DFT results

When monoclinic Cu2CdGeSe3Te (space group Cm) (-0.5% uniaxial deformation along [010]) is calculated with DFT (PBEsol), the lowest ω_opt(Γ) (< 0 if imaginary) is 43.22 1/cm.

We ran DFT (r2SCAN) on orthorhombic Sr2CoO3 (space group Immm) and found that its lowest ω_opt(Γ) (< 0 if imaginary) is 125.1 1/cm.

When Zn2SSe (space group P-4m2) (at 4.5 GPa) is calculated with Stillinger-Weber (force field), the lowest ω_opt(Γ) (< 0 if imaginary) is 83.79 1/cm.

We ran DFT (r2SCAN) on AlW4 (space group I4/m) and found that its lowest ω_opt(Γ) (< 0 if imaginary) is 152.9 1/cm.

When Sr3AsBr3 (space group Pm-3m) (on the lattice of Sr3SbBr3) is calculated with DFT (r2SCAN), the lowest ω_opt(Γ) (< 0 if imaginary) is 40.70 1/cm.

When rhombohedral RbK2LaCl6 (space group R3) (uniaxial ε_[0001] = +4.5%, ε⊥ = 0) is calculated with DFT (PBEsol), the lowest ω_opt(Γ) (< 0 if imaginary) is 50.17 1/cm, the direction-averaged optical dielectric constant is 2.400, the directionally averaged long-wavelength refractive index is 1.549 and the birefringence Δn (ne − no) is -0.001.

We ran DFT (r2SCAN) on monoclinic YScIn2N4 (space group C2/m) (+1.2% equibiaxial strain in (001)) and found that its lowest ω_opt(Γ) (< 0 if imaginary) is 109.0 1/cm, its direction-averaged optical dielectric constant is 8.142 and its directionally averaged long-wavelength refractive index is 2.853.

When monoclinic CsRbAuF6 (space group Cm) is calculated with DFT (PBEsol), the lowest ω_opt(Γ) (< 0 if imaginary) is 53.32 1/cm.

When tetragonal AuLi4 (space group I4/mmm) (same cell size and shape as AuMg4) is calculated with DFT (r2SCAN), the lowest ω_opt(Γ) (< 0 if imaginary) is 44.72 1/cm.

When orthorhombic Cd2HgS2Te (space group Imm2) is calculated with DFT (PBEsol), the lowest ω_opt(Γ) (< 0 if imaginary) is 29.04 1/cm.

When rhombohedral In7P6As (space group R3m) is calculated with PET-MAD-S 1.6 (machine-learned potential), the lowest ω_opt(Γ) (< 0 if imaginary) is 28.10 1/cm, the isotropic average of the lattice thermal conductivity tensor at 300 K is 33.96 W m⁻¹ K⁻¹, the κ_lat ⊥ c at 300 K is 35.46 W m⁻¹ K⁻¹, the c-axis lattice thermal conductivity at 300 K is 30.95 W m⁻¹ K⁻¹ and the mean κ_lat of the monoisotopic crystal at T = 300 K is 34.09 W m⁻¹ K⁻¹.

We ran DFT (PBEsol) on orthorhombic TaNbAs2O10 (space group Amm2) and found that its lowest ω_opt(Γ) (< 0 if imaginary) is 59.31 1/cm, its direction-averaged optical dielectric constant is 3.876 and its directionally averaged long-wavelength refractive index is 1.969.

When tetragonal CaY2Pt2Au (space group I4mm) is calculated with DFT (PBEsol), the lowest ω_opt(Γ) (< 0 if imaginary) is 38.61 1/cm.

We ran SevenNet-l3i5 (machine-learned potential) on LiGdPtGe2 (space group I-4m2) and found that its lowest ω_opt(Γ) (< 0 if imaginary) is 65.33 1/cm.

We ran rVV10 on TiReSSe3 (space group P3m1) and found that its lowest ω_opt(Γ) (< 0 if imaginary) is 25.14 1/cm.

When cubic CO2 (space group Pa-3) (under 4 GPa pressure) is calculated with rVV10, the lowest ω_opt(Γ) (< 0 if imaginary) is 104.4 1/cm.